RbCuO in I4/mmm was studied in r2SCAN+rVV10, where its bulk modulus K equals 33 GPa. C49 ZrSi₂ was studied in DFT (PBE), where its bulk modulus K equals 126 GPa.